Simulation summary

Calculations on Y6ZnAg [I4/mmm] with MACE-MPA-0 (machine-learned potential) yield a bulk modulus of 44 GPa.
With HSE06 hybrid DFT, we obtain for tetragonal MgNi₂Al [No. 123] a bulk modulus of 121 GPa.
Calculations on hexagonal Ti₄AlN₂S [No. 187] with DFT (PBEsol) yield a bulk modulus of 175 GPa.
Calculations on cubic PtAlSn [No. 216] with DFT (PBEsol) yield a bulk modulus of 126 GPa.
Calculations on rhombohedral ordered In₀.₂Ga₀.₆Al₀.₂Sb [No. 160] with PET-OMAD-S (machine-learned potential) yield a bulk modulus of 47 GPa.
Calculations on tetragonal GeO₂ [No. 141] with PET-OMAD-S (machine-learned potential) yield a bulk modulus of 176 GPa. Experimentally, GeO2 (rutile structure, P42/mnm) has a bulk modulus of 257.6 GPa (298 K, adiabatic).
Calculations on tetragonal ordered RhIn₀.₂Al₀.₈ [No. 123] with DFT (PBEsol) yield a bulk modulus of 201 GPa.
Calculations on orthorhombic Ba₂Cu₃P [No. 25] with DFT (PBEsol) yield a bulk modulus of 54 GPa.
Calculations on Cs2Pb2STe2 [C2/m] with DFT (PBEsol) yield a bulk modulus of 13 GPa.
Calculations on TaPt [Pmma] with DFT (PBEsol) yield a bulk modulus of 270 GPa.
With r2SCAN meta-GGA, we obtain for monoclinic InGa₂SbAs₂ [No. 8] a bulk modulus of 60 GPa.
Calculations on monoclinic MgSbSe₂I [No. 12] with DFT (PBEsol) yield a bulk modulus of 34 GPa.